Formula & System & Theory & Remark & Result \\
\hline
bare Cu(111) & reaction [C4H9S]* + CoCp(CO)2 → [C4H9S]Co(C5H5)(CO)* + CO (CoCp(CO)2 = dicarbonyl(cyclopentadienyl)cobalt) at a full inhibitor layer of butanethiol (bound by BuSH → C4H9S* + ½ H2; 6.1 per nm²), less one molecule per cell,, 1.48 nm² cell, gas at 10 Pa & transition-state theory on rev-vdW-DF2//r2SCAN+rVV10 & not checked against measurements; the top may be a constrained point on the way into the layer; with estimated vibrations & Arrhenius activation energy of the reaction from the adsorbed state (250 °C) 2.19 eV; log10 of the rate constant of the reaction from the adsorbed state in s⁻¹ (250 °C) -8.5; log10 of the reverse rate constant in s⁻¹ (250 °C) 11.4; log10 of the reaction probability per collision (250 °C) -22.8 \\
non-crystalline SiO2 with 4.1 surface OH groups per square nanometer & HfCl4 adsorbed on a full inhibitor layer of benzoic acid (bound by PhCOOH + OH* → C7H5O2* + H2O; 3.4 per nm²), in-plane cell area 1.45 nm² & transition-state theory on optB88-vdW//r2SCAN+rVV10 & not checked against measurements; one patch of a glass that a learned potential made; the slab has a lower form; with estimated vibrations & Arrhenius activation energy of molecular desorption (250 °C) 1.05 eV; log10 of the rate constant of molecular desorption in s⁻¹ (150 °C) 5.4; log10 of the rate constant of molecular desorption in s⁻¹ (250 °C) 7.8; log10 of the rate constant of molecular desorption in s⁻¹ (350 °C) 9.5 \\
(2×1) oxygen-covered W(110) surface (½ ML in threefold sites) & reaction Hf(NMe2)4 → Hf(NMe2)3* + NMe2* (Hf(NMe2)4 = tetrakis(dimethylamido)hafnium) at a full inhibitor layer of butanethiol (bound by BuSH → C4H9S* + ½ H2; 5.3 per nm²), less one molecule per cell,, in-plane cell area 1.70 nm² & rev-vdW-DF2//r2SCAN+rVV10 & not checked against measurements; from a constrained structure, not a true saddle; the reference layer relaxed to a lower form & transition-state energy (relative to the separated reactants) 2.75 eV; activation barrier (from the adsorbed state) 3.28 eV \\
clean TiN (100) facet & reaction [C2H5S]* + Ru(EtCp)2 → EtCp* + [C2H5S]Ru(EtCp) (Ru(EtCp)2 = bis(ethylcyclopentadienyl)ruthenium) at a full inhibitor layer of diethyl disulfide (bound by Et2S2 → 2 C2H5S*; 2.8 per nm²), less one molecule per cell,, in-plane cell area 1.78 nm² & rev-vdW-DF2//r2SCAN+rVV10 & not checked against measurements & reaction energy (from the separated reactants to the separated products) 2.10 eV \\
amorphous HfO2 with 6.7 F per nm² & reaction F* + HfCp(NMe2)3 → NMe2* + Hf(C5H5)F(NMe2)2 (HfCp(NMe2)3 = (cyclopentadienyl)tris(dimethylamido)hafnium), 1.19 nm² cell & optB88-vdW//r2SCAN+rVV10 & r2SCAN+rVV10 missed its lab check on barriers; one patch of a glass that a learned potential made; the saddle may be that of another motion; the slab has a lower form & activation barrier (from the adsorbed state) 0.90 eV; transition-state energy (relative to the separated reactants) -1.31 eV \\
bare Ru(10-10) & reaction MoO2Cl2 → MoOCl2* + O* at a full inhibitor layer of aniline (bound by aniline → C6H6N* + ½ H2; 3.3 per nm²), 0.92 nm² cell & optB88-vdW//r2SCAN+rVV10 & not checked against measurements; its electronic state is in doubt; r2SCAN+rVV10's magnetism here may be an artefact; the inhibitors move aside, over an unknown barrier & reaction energy (from the separated reactants to the adsorbed products) -1.60 eV \\
Mo (110), bare & reaction [C7H15F3NSi]* + MoCl5 → Cl* + [C7H15F3NSi]MoCl4* at a full inhibitor layer of (dimethylamino)dimethyl(3,3,3-trifluoropropyl)silane (bound by SiMe2(C2H4CF3)(NMe2) → SiC7H15NF3* + ½ H2; 2.0 per nm²), in-plane cell area 1.54 nm² & optB88-vdW//r2SCAN+rVV10 & not checked against measurements; the top may be a constrained point on the way into the layer & transition-state energy (relative to the separated reactants) -1.40 eV \\
wurtzite CoO(0001) with 5.7 bridging OH per nm² (a model of cobalt's native oxide) & H2O adsorbed on a full inhibitor layer of butylphosphonic acid (bound by BuPO3H2 → PC4H10O3* + H*; 2.8 per nm²), 1.40 nm² cell, gas at 10 Pa & transition-state theory on rev-vdW-DF2//r2SCAN+rVV10 & r2SCAN+rVV10 missed its lab check on layers' densities and losses; includes a rearrangement of the surface; this method nearly closes the oxide's gap & log10 of the equilibrium fractional coverage by the intact molecule, ignoring reactions (250 °C) -7.9 \\